Calculated properties

trigonal lanthanum gallium vanadium oxide (La3Ga5VO14) in #150 by PBE+U => lattice parameter a 8.302 Å, c-axis length 5.147 Å
4H-SiC in P63mc, -3% biaxial strain in the (0001) plane by PBE => lattice parameter a 3.001 Å, c-axis length 10.19 Å, mass per unit volume 3.351 g/cm³, average nearest-neighbor distance 1.853 Å, smallest first-neighbour distance of carbon 1.852 Å, longest C–neighbour distance in the first coordination sphere 1.895 Å [experiment: unstrained SiC (4H, P63mc): a = 3.074, c = 10.061 Å; unstrained SiC (mixed 4H and 6H, P63mc): density = 3.21 g/cm³ (ceramic, sintered with 1.5 wt% C added, about 0.6 wt% O in powder)]
orthorhombic O13P2Pb4Sn2 in #44 by PBEsol => lattice parameter a 7.184 Å, b lattice parameter 7.198 Å, c-axis length 10.06 Å, mass per unit volume 8.534 g/cm³, average nearest-neighbor distance 1.918 Å
orthorhombic intermetallic Mn2GaSn2 in #64 by PBE => lattice parameter a 5.632 Å, b lattice parameter 18.53 Å, c-axis length 6.662 Å
orthorhombic thallium chloride (TlCl) in #63, under biaxial strain of +1% in the (100) plane by PBEsol => lattice parameter a 4.148 Å, b lattice parameter 12.00 Å, c-axis length 4.710 Å, mass per unit volume 6.793 g/cm³, average nearest-neighbor distance 2.959 Å, smallest first-neighbour distance of thallium 2.959 Å [experiment: unstrained TlCl (CsCl type (B2), Pm-3m): density = 7 g/cm³]
trigonal Mo3ReS5Se3 in #156, under biaxial strain of +1.6% in the (0001) plane by PBE+D3(BJ) => lattice parameter a 3.263 Å, c-axis length 24.24 Å, mass per unit volume 6.472 g/cm³, average nearest-neighbor distance 2.439 Å, smallest first-neighbour distance of sulfur 2.391 Å, longest S–neighbour distance in the first coordination sphere 2.416 Å
trigonal CrF5Hg2O in #144 by PBE+U => lattice parameter a 5.731 Å, c-axis length 14.35 Å
trigonal HfReS2Se2 in #156 by PBE+D3(BJ) => lattice parameter a 3.431 Å, c-axis length 12.08 Å, mass per unit volume 7.915 g/cm³, average nearest-neighbor distance 2.509 Å, smallest first-neighbour distance of hafnium 2.521 Å, longest Hf–neighbour distance in the first coordination sphere 2.647 Å
rhombohedral Bi2STe2 in #166 by PBE+D3(BJ) => lattice parameter a 4.247 Å, c-axis length 29.39 Å, mass per unit volume 7.651 g/cm³, average nearest-neighbor distance 3.010 Å, smallest first-neighbour distance of tellurium 3.039 Å, longest Te–neighbour distance in the first coordination sphere 3.039 Å [experiment: a = 4.238, c = 29.589 Å (tetradymite), density = 7550 kg/m³ (tetradymite)]
tetragonal BrCs2I5Sn in #107 by PBEsol => lattice parameter a 8.124 Å, c-axis length 11.44 Å, mass per unit volume 4.835 g/cm³, average nearest-neighbor distance 3.078 Å, smallest first-neighbour distance of bromine 2.642 Å, longest Br–neighbour distance in the first coordination sphere 2.642 Å
monoclinic ordered PbS0.5Se0.25Te0.25 in #10, under biaxial strain of -1% in the (001) plane by PBE => lattice parameter a 7.517 Å, b lattice parameter 4.341 Å, c-axis length 7.660 Å, mass per unit volume 7.731 g/cm³, average nearest-neighbor distance 3.039 Å, smallest first-neighbour distance of lead 2.986 Å
orthorhombic ordered W0.75Mo0.25S1.5Se0.5 in #44 by PBE+D3(BJ) => lattice parameter a 3.184 Å, b lattice parameter 24.66 Å, c-axis length 5.508 Å, mass per unit volume 7.660 g/cm³, average nearest-neighbor distance 2.426 Å, smallest first-neighbour distance of sulfur 2.400 Å